Simulation summary

compound & method & remark & result \\
\hline
one B atom on suspended 1H-WS$_{2}$ monolayer with a closest-spaced top–bottom pair of S vacancies & transition-state theory on RPBE-D3(0) on r²SCAN+rVV10 geometries & not checked against measurements; bonds of the sheet break open; only between two bound sites, not for getting free; leaving the opening costs more; rough, by a factor of ten or more; no tunnelling & log10 of the rate of crossing the barrier through the sheet in s⁻¹ (from where it lands, 25 °C) -1.0; log10 of the rate of crossing the barrier through the sheet in s⁻¹ (from where it lands, 400 °C) 6.8 \\
one He atom on free-standing graphene with a divacancy whose 4 rim atoms each carry one H & transition-state theory on rev-vdW-DF2 on r²SCAN+rVV10 geometries & not checked against measurements; rough, by a factor of ten or more; no tunnelling & log10 of the rate of crossing the barrier through the sheet in s⁻¹ (per opening, from the gas at 1 bar, 25 °C) -26.0; log10 of the rate of crossing the barrier through the sheet in s⁻¹ (per opening, from the gas at 1 bar, 400 °C) -7.8 \\
one Si atom on free-standing graphene with a single C vacancy whose 3 rim atoms are replaced by N & transition-state theory on rev-vdW-DF2 on r²SCAN+rVV10 geometries & not checked against measurements; only between two bound sites, not for getting free; leaving the opening costs more; rough, by a factor of ten or more; no tunnelling & log10 of the rate of crossing the barrier through the sheet in s⁻¹ (from where it lands, 25 °C) -47.0; log10 of the rate of crossing the barrier through the sheet in s⁻¹ (from where it lands, 400 °C) -13.8 \\